We ran r²SCAN+rVV10 on Sr2GeS4 (#40) and found that its mean atoms-in-molecules (AIM) charge on Sr is 1.56 e, its mean atoms-in-molecules (AIM) charge on Ge is 1.41 e and its mean atoms-in-molecules (AIM) charge on S is -1.13 e. When the La-Rh-Pt compound La4RhPt2 (#12) is calculated with DFT-r2SCAN, the mean atoms-in-molecules (AIM) charge on La is 1.23 e, the mean atoms-in-molecules (AIM) charge on Rh is -1.48 e and the mean atoms-in-molecules (AIM) charge on Pt is -1.72 e. When the lithium tin chloride LiSnCl3 (#161) is calculated with r²SCAN+rVV10, the mean atoms-in-molecules (AIM) charge on Li is 0.91 e, the mean atoms-in-molecules (AIM) charge on Sn is 1.33 e and the mean atoms-in-molecules (AIM) charge on Cl is -0.75 e. When the calcium silver tantalum sulfide CaAgTaS4 (#63) is calculated with r²SCAN+rVV10, the mean atoms-in-molecules (AIM) charge on Ag is 0.46 e, the mean atoms-in-molecules (AIM) charge on Ca is 1.55 e, the mean atoms-in-molecules (AIM) charge on Ta is 2.11 e and the mean atoms-in-molecules (AIM) charge on S is -1.03 e.